compound & case & theory & remark & BE(Al 2p3/2) relative to E_vac of the surface prior to adsorption (single-line experimental calibration) [eV] \\
\hline
amorphous Al2O3 with 7.2 OH groups/nm² & surface Al atom (bonded to 5 O, and to N of the adsorbate; 1.9 Å below the adsorbate-free surface's top heavy atom) beside reacted Al(NMe2)3 (turned into C6H19AlN3 (with H from the slab, on Al and O)), surface coverage 0.90 nm⁻² & PBEsol ΔSCF on r²SCAN+rVV10 geometries & its lab check passed, but had no case like this; one small patch, and a learned potential made the glass; the surface is metastable, as it has a lower form; its calibration, in a metal, may not carry over; other products may be lower & 79.32 \\